First-principles data

CH on CH-precovered Ir(111) (precoverage 7.8 nm⁻²), 1.03 nm² cell
functional: r²SCAN+rVV10//rev-vdW-DF2
remark: the same calculation in rev-vdW-DF2 missed its lab check on clean surfaces
reaction energy of formation from gaseous CH$_4$ and gaseous H$_2$: 1.09 eV
ΔE$_{ads}$ relative to the clean surface (positive = weaker adsorption): 0.68 eV